h-BN-like Al0.75Sc0.25N with 12.5% Ge and 4.17% compensating vacancies on the cation sublattice, constrained to be planar, stress-free, one quasi-random Al28Sc12Ge6N48 cell | r2SCAN+rVV10 | mean Bader charge on Al atoms 2.51 e | mean Bader charge on Ge atoms 2.10 e | mean Bader charge on Sc atoms 1.89 e | mean Bader charge on N atoms -2.20 e
wurtzite AlN with Mg on 16.7% of the cation sites and Si on 16.7% of the cation sites, (0001) film at -2% biaxial strain, one quasi-random Al32Mg8Si8N48 cell | r2SCAN+rVV10 | mean Bader charge on Al atoms 2.50 e | mean Bader charge on Mg atoms 1.69 e | mean Bader charge on Si atoms 3.16 e | mean Bader charge on N atoms -2.48 e